{"compound": "Ti3MoGe8", "space_group": "Pm", "method": "BEEF-vdW", "remark": "doubtful: it includes the strain energy of another functional's geometry", "E_mix (ref. TiGe2 and MoGe2, both Pnma) [meV per atom]": 54.89}